Calculated properties

In2Se [P6_3/mmc, No. 194], (0001)-oriented surface, 11.3 Å slab / DFT-LDA / density of states within about 0.2 eV of the Fermi level 0.295 states/eV per atom